Computed values

| Crystal | Symmetry | Case | Method | Lowest optical phonon at the zone centre (negative if imaginary) [cm⁻¹] |
|---|---|---|---|---|
| PtS | P42/mmc | -0.75% biaxial strain in the (001) plane | DFT (PBEsol) | 107.6 |
| WSSe | - | ultrathin sheet, under an in-plane biaxial strain of -1% | SevenNet-0 (machine-learned potential) | 131.8 |
| Rb2TaNbS6 | Fm-3m | - | DFT (PBE) | -110.6 |
| trigonal FeCo<sub>3</sub>Ni<sub>2</sub> | P3m1 | - | PET-OMat-S (machine-learned potential) | 36.46 |